Computed values

BaPtSn2Si (I4mm) by r²SCAN+SOC → N(E) within ~0.4 eV of EF 0.300 states/eV per atom, E_mix (ref. BaPtSn3 and BaPtSi3, both I4mm) 22.68 meV per atom